Task: estimate the r2SCAN on HSE06 geometries result for Cu on Zn's site next to Si on Zn's site in wurtzite ZnO in P63mc (charge +2, spin 1/2, about C1 symmetry, nucleus: Cu with 3 O at 1.88 to 1.89 Å, part of the defect and with the most spin) (remark: not checked against measurements).
Answer: nuclear quadrupole coupling constant e²qQ/h of ⁶³Cu 56.5 MHz